Computed values

r²SCAN predicts that BaLi2AlS4 in I222 has a ΔEf of -1.5 eV atom⁻¹. GGA-PBEsol predicts that SnPb2SiO8 in Immm, no. 71 has a ΔEf of -1.5 eV atom⁻¹. HSE gives NbW4Mo in P3m1, no. 156 (remark: doubtful: it includes the strain energy of another functional's geometry) a ΔEf of 0.0 eV atom⁻¹. PET-OMat-S (machine-learned potential) gives Rh7Ga in Fm-3m, no. 225 a ΔEf of -0.2 eV atom⁻¹. mBEEF predicts that CdAl4Sb4Te in R3m, no. 160 has a ΔEf of -0.3 eV atom⁻¹. r²SCAN predicts that Sn2TeS3 in R-3m has a ΔEf of -0.4 eV atom⁻¹. r²SCAN gives BaAu2Zn2 in I4/mmm, no. 139 a ΔEf of -0.5 eV atom⁻¹. AM05 gives CaHgSe2 in R-3m a ΔEf of -1.1 eV atom⁻¹. GGA-PBEsol gives Ba4SbTe2Br in I4/mmm, no. 139 a ΔEf of -1.7 eV atom⁻¹. r2SCAN+SOC predicts that HfTi2PtAu2Al3 in Amm2 has a ΔEf of -0.8 eV atom⁻¹. HSE predicts that CaMgAu2Ga in I-4m2, no. 119 (remark: doubtful: it includes the strain energy of another functional's geometry) has a ΔEf of -0.6 eV atom⁻¹. HSE predicts that VWCN in Pm (remark: doubtful: it includes the strain energy of another functional's geometry) has a ΔEf of -0.6 eV atom⁻¹.